Computed values

Task: estimate the r2SCAN result for the titanium oxide Ti3O (R-3c).
Answer: formation energy -1.5 eV atom⁻¹

Q: What does r2SCAN+rVV10 give for the cesium lead bismuth bromide CsPbBiBr6 (Pc)?
A: The formation energy is -1.2 eV atom⁻¹.

Task: estimate the r2SCAN result for potassium ozonide (P2_1).
Answer: formation energy -0.7 eV atom⁻¹
Experimentally, KO3 (I4/mcm) has a formation enthalpy of -260.2 kJ/mol (298 K).

Q: What does r2SCAN give for K2Se2S (Cmc2_1)?
A: The formation energy is -0.9 eV atom⁻¹.

Task: estimate the r2SCAN+rVV10 result for MnOF (P2_1/c).
Answer: formation energy -2.4 eV atom⁻¹

Task: estimate the r2SCAN result for elpasolite K2NaVF6.
Answer: formation energy -3.2 eV atom⁻¹

Task: estimate the r2SCAN+rVV10 result for Sb2AsSe2 (C2/m).
Answer: formation energy -0.2 eV atom⁻¹

Task: estimate the HSE06 result for chromium trioxide (Ama2).
Answer: formation energy -1.3 eV atom⁻¹
Experimentally, CrO3 (orthorhombic, Ama2) has a formation enthalpy of -589.5 kJ/mol (298 K).

Q: What does r2SCAN give for LiReNF5 (P-1)?
A: The formation energy is -2.3 eV atom⁻¹.

Task: estimate the r2SCAN result for CsBrCl (I4/mmm).
Answer: formation energy -1.5 eV atom⁻¹

Q: What does r2SCAN give for the calcium rhodium fluoride CaRhF6 (R-3)?
A: The formation energy is -2.7 eV atom⁻¹.

Q: What does r2SCAN give for the manganese molybdenum fluoride MnMoF6 (R-3)?
A: The formation energy is -2.8 eV atom⁻¹.